Calculated properties

Crystal  Case  Functional  Remark  Result
a free-standing (001) film of 8 cation layers cut from tetragonal (P42/nmc) Hf0.5Zr0.5O2  indexed on a 3.6 × 3.6 × 5.2 Å cell, Hf and Zr in alternate planes, with 2 × (O replaced by 2 F) on each face per 26 Å² cell  LDA on r²SCAN+rVV10 geometries  not checked against measurements; the film left that phase as it relaxed, and what it became depends on the search  area-normalized excess energy ΔE/2A (average of both faces, relative to the crystal and free HF and H2O at 0 K) -1.436 J/m^2; E_rel w.r.t. bulk monoclinic P21/c, HF(g) and H2O(g) at 0 K -202.6 meV per cation; reaction energy relative to the bare film per O replaced by 2 F, consuming HF and releasing H2O (negative if favorable) -2.516 eV; absolute vacuum-level difference between the two surfaces 0.00 eV
a free-standing (100) film of 2 cation layers cut from polar orthorhombic (Pca21) HfO2  polar axis c, in-plane lattice relaxed, with areas as cut, bare  HSE06 on r²SCAN+rVV10 geometries  not checked against measurements; the film left that phase as it relaxed, and what it became depends on the search  slab energy in excess of the bulk crystal divided by the total area of both surfaces 0.701 J/m^2; energy with respect to the bulk monoclinic (P21/c) phase 625.4 meV per cation; absolute vacuum-level difference between the two surfaces 0.00 eV
cubic ZrO2 (111) slab model (space group P-43m, 2 cation layers, no substrate)  adsorbate-free  one-shot HSE06 on r²SCAN+rVV10 orbitals and geometries  not checked against measurements; the film left that phase as it relaxed, and what it became depends on the search  slab energy in excess of the bulk crystal divided by the total area of both surfaces 1.039 J/m^2; energy with respect to the bulk monoclinic (P21/c) phase 857.7 meV per cation